At the DFT-HSE06 level, oxygen vacancy near the interface of silicon (001) with SiO₂ (depth in Si = 0.3 Å, relative to interface 1) (remark: one site in one model; shallow levels aren't counted) shows a stable defect charge state q from VBM to CBM of Si of 0.00 e.